DFT results

formula	theory	remark	result
bond scission of adsorbed CH₃OH that gives CH₂OH* and H* on molybdenum (111)	harmonic transition-state theory on RPBE//rev-vdW-DF2	-	base-10 logarithm of the forward reaction rate constant in s⁻¹ at 200 °C 4.1; base-10 logarithm of the forward reaction rate constant in s⁻¹ at 300 °C 5.6; base-10 logarithm of the forward reaction rate constant in s⁻¹ at 400 °C 6.6; log₁₀(k_−1/s⁻¹), reverse step, per site with θ = 1 for each reacting adsorbate, T = 300 °C 4.6; log10 of the reactive sticking coefficient at 300 °C -7.4
the reaction Ru(Cp)* + O* → Ru* + cyclo[CH(O)CHCHCHCH]* on Ru(0001)	harmonic transition-state theory on optB88-vdW//rev-vdW-DF2	the same calculation in rev-vdW-DF2 missed its lab check on barriers; the saddle is only one stage's, and another may be higher; DFT didn't follow the whole path	log10(kf/s⁻¹) at 200 °C, per site at unit coverages -14.6; log10(kf/s⁻¹) at 300 °C, per site at unit coverages -10.1; log10(kf/s⁻¹) at 400 °C, per site at unit coverages -7.0; log₁₀(k_−1/s⁻¹), reverse step, per site with θ = 1 for each reacting adsorbate, T = 300 °C 4.7